DFT results

orthorhombic ordered Hg$_{0.8}$Mg$_{0.2}$S$_{0.8}$Te$_{0.2}$ [#44] | HISS | electron effective mass: 0.10 m_0
NaAgIn2S4 [I-4] | r2SCAN+rVV10 | electron effective mass: 0.20 m_0
BaLi2Te2 [I4/mmm] | TM (remark: doubtful) | electron effective mass: 0.40 m_0
orthorhombic CsPSSe$_2$ [#71] | DFT-PBEsol (remark: doubtful) | electron effective mass: 0.73 m_0
tetragonal ordered AlAs$_{0.25}$Sb$_{0.75}$ [#115] | TM | electron effective mass: 0.23 m_0
monoclinic Sr$_3$Ca$_2$ZnN$_3$Cl$_3$ [#8] | mBEEF | electron effective mass: 0.38 m_0
Ru4As6BiP [Cm] | LAK | electron effective mass: 0.78 m_0
SbAlO2S [P4mm] | DFT (LDA) | electron effective mass: 0.36 m_0
orthorhombic ordered Sn$_{0.5}$Si$_{0.5}$HfO$_4$ [#71] | DFT-PBEsol | electron effective mass: 0.39 m_0
tetragonal ordered Sc$_{0.25}$Ga$_{0.5}$Al$_{0.25}$N [#82] | DFT-r2SCAN | electron effective mass: 0.40 m_0
K2TlTaSe4 [I-42m] | rev-vdW-DF2 | electron effective mass: 1.02 m_0
triclinic ordered Al$_{0.75}$Ga$_{1.25}$SiO$_5$ [#1] | DFT-r2SCAN | electron effective mass: 0.41 m_0
HgZn4Te5 [R3m] | AM05 | electron effective mass: 0.05 m_0
tetragonal SrLiSF [#129] | r2SCAN+SOC | electron effective mass: 0.56 m_0
monoclinic Sr$_4$GeSeI$_2$ [#10] | DFT-HSE06 (remark: doubtful) | electron effective mass: 0.35 m_0
triclinic ordered LiIn$_{0.5}$Ga$_{0.5}$S$_{1.5}$Se$_{0.5}$ [#1] | mTASK | electron effective mass: 0.62 m_0
HfZr3I8 [R3m] | v2-sregTM | electron effective mass: 0.52 m_0
Ga2TeS4 [C2/m] | rVV10 | electron effective mass: 0.42 m_0
ZrHf2SSe5 [P3m1] | r2SCAN+D3(BJ) | electron effective mass: 0.52 m_0
triclinic SnPbAuI$_7$ [#1] | SG4 (remark: doubtful) | electron effective mass: 0.45 m_0
rhombohedral Sn$_3$S$_5$Se [#146] | rVV10 | electron effective mass: 0.36 m_0
orthorhombic Cs$_2$MgI$_3$Br [#71] | DFT-r2SCAN | electron effective mass: 0.43 m_0
monoclinic ScNbS$_4$ [#12] | DFT-PBEsol (remark: doubtful: the gap is so narrow that the bands may be inverted) | electron effective mass: 0.29 m_0
CuAgCdSnS2Se2 [P1] | HISS | electron effective mass: 0.15 m_0